1. Ag1 Br2 Se6(111) slab (P1̄): r²SCAN ionization energy 5.79 eV
2. ZnHPO4·H2O (P-1), (001) surface: r²SCAN+rVV10 ionization energy 8.10 eV
3. Al1 Ga1 P2(112) slab (P4̄m2): r²SCAN+rVV10 ionization energy 5.78 eV
4. Cl4 I1 Tl1(001) slab (I4/mcm): r²SCAN ionization energy 7.23 eV
5. monoclinic ZrO2 (P21/c), (11-1) surface: r²SCAN ionization energy 6.83 eV
6. Bi1 F1 Se2 Sr1(010) slab (Pmn2₁): r²SCAN+rVV10 ionization energy 5.42 eV
7. BaAl2Te4 (P4/nbm), (100) surface: r²SCAN+rVV10 ionization energy 5.76 eV
8. Hf1 O4 Sn1(100) slab (Pmma): r²SCAN ionization energy 7.58 eV
9. Al1 K1 Te2(110) slab (I4/mcm): r²SCAN ionization energy 3.44 eV
10. Ba3 Bi2 Cd2 Sb2(201̄) slab (C2/m): r²SCAN+rVV10 ionization energy 2.66 eV
11. B1 BeO(331) slab: r²SCAN ionization energy 7.49 eV
12. Sb2Te3 (C2/m), (001) surface: r²SCAN+rVV10 ionization energy 5.13 eV
13. Bi1 In1 Mn1 O5(001) slab (Pbam): r²SCAN+U ionization energy 5.23 eV
14. tetradymite-type Sb₂Te₂Se(0001) slab (R3̄m): r²SCAN+D4 ionization energy 4.98 eV
15. Mg4ZnS5 (R3m), (11-20) surface: r²SCAN+rVV10 ionization energy 6.36 eV
16. Cd1 Mg1 Se2(120) slab (Pna2₁): r²SCAN+rVV10 ionization energy 6.25 eV
17. Li2W2O7 (P-1), (001) surface: r²SCAN ionization energy 8.54 eV
18. Mg2SnSe4 (Pnma), (100) surface: r²SCAN ionization energy 6.49 eV
19. As1 Ge3 P2(201̄) slab (C2/m): r²SCAN+D4 ionization energy 5.34 eV
20. chalcopyrite MgSnSb₂(110) slab: r²SCAN+rVV10 ionization energy 5.06 eV
21. NaAuTe (P63/mmc), (11-24) surface: r²SCAN+rVV10 ionization energy 4.75 eV
22. Ca1 Nb3 O6(101) slab (Immm): r²SCAN ionization energy 3.22 eV
23. Al1 In1 P2(112) slab (P4̄m2): r²SCAN ionization energy 5.71 eV
24. Mg2 S1 Se2 Zn1(110) slab (Cmc2₁): r²SCAN ionization energy 6.50 eV